First-principles data

According to PBEsol, K2Zn2STeSe in Cm has a V/N of 27.2 Å³/atom.
At the SevenNet-0 (machine-learned potential) level, Sn2Cu3NiCo2 in Pm (-0.5% uniaxial strain along [001]) shows a V/N of 13.5 Å³/atom.